Calculations on Ba2ScO3Cl (P4/nmm, No. 129) with DD-RSH-CAM yield a computed minimum direct band gap of 6.699 eV.
Calculations on CsYCdI6 (P312, No. 149) with r²SCAN+SOC yield a formation energy from the elements of -1.51 eV atom⁻¹.